compound; symmetry; case; method; volume per atom [Å³/atom]
MoNiCu; P3m1; -; DFT-PBE; 13.2
Ga5AlN6; R3; -1.6% biaxial strain in the (0001) plane; PET-OMat-S (machine-learned potential); 11.3
CuZnNI; R3m; -; SevenNet-0 (machine-learned potential); 18.2
In₄Te₂SeS; P3m1; -; DFT (LDA); 30.0
In7P5As2; R3m; +1% biaxial strain in the (0001) plane; GFN1-xTB (tight binding); 27.3
MgAl; P2/m; [001] axis strained uniaxially by +1%; MEAM (force field); 19.9
ordered Si₀.₁Ge₀.₉; Imm2; -; PET-OMat-S (machine-learned potential); 23.5
Ti₂Si₃C₅; R3m; [11̄00] axis strained uniaxially by -0.8%; SevenNet-l3i5+D3(BJ) (machine-learned potential); 11.1